DFT results

compound; space group; method; remark; result
KCaP; P4/nmm; r²SCAN; -; theoretical least direct gap 2.35 eV
Cu2LiSb2Y; P-3m1, trigonal; r²SCAN; -; volume 19.5 Å³ per atom
CoLi3O4; P-1, triclinic; r2SCAN+U; -; magnetic moment 0.00 μB per atom
Ga3Si5P2; Pmm2; GGA-PBEsol; -; "mean linear thermal expansion at 300 K in the full quasi-harmonic approximation by PBEsol 3.5 10⁻⁶/K; share of the other modes' expansion at 300 K that stiffening modes cancel, by PBEsol 37 %"
LiAcSb2Se; P4/nmm; GGA-PBEsol; -; "density 7.10 g/cm³; states at Fermi level 0.30 per eV per atom"
CoSn2Zn; P-3m1, trigonal; GGA-PBEsol; -; formation energy -0.08 eV per atom
Sb2BrClF4; Pm; r2SCAN+rVV10; -; volume 21.9 Å³ per atom
MoTeO6; R-3; r2SCAN+rVV10; without LO-TO splitting; highest zone-center phonon 931 cm⁻¹
NdSe2Tl; R-3m, rhombohedral; HSE; 4f levels left out; theoretical band gap 1.65 eV
CrF6Lu; R-3, rhombohedral; r2SCAN+U; -; magnetic moment 0.00 μB per atom
C2CaN2S2; P21/c, monoclinic; r²SCAN; -; "density 1.87 g/cm³; energy above competing phases 222 meV/atom; cohesive energy 5.17 eV/atom"
Cs3H3Pd; P4/mmm, tetragonal; r²SCAN; -; "highest vibration at Γ, without the longitudinal shift 1782 cm⁻¹; frequency of the strongest infrared line 734 cm⁻¹; share of the strongest infrared line in the strength of all 42 %; strength of the strongest infrared line 2546 km/mol per formula unit; strength per volume of all the infrared lines 30.17 km/mol per Å³"